DFT results

- diffusion of the Ti vacancy along the Σ3 (111)[1-10] symmetric tilt grain boundary in rock-salt TiN: RPBE (remark: not checked against measurements) E<sub>segr</sub> vs the same defect in bulk TiN (<0 = bound) 0.09 eV